First-principles data

- Hf3Ge2 (space group P4/mbm), Sn substituting for Hf (4-fold site), 1 in 18: r2SCAN unit cell dimension a 7.131 angstrom, unit-cell parameter c 3.688 angstrom, average distance from the dopant site to its 4 nearest neighbors 2.878 angstrom, atomic volume change ΔΩ/Ω_0 0.083 %
- Pb2Sb2O4ICl (space group Amm2): MACE-MPA-0 (machine-learned potential) bulk elastic modulus 39 GPa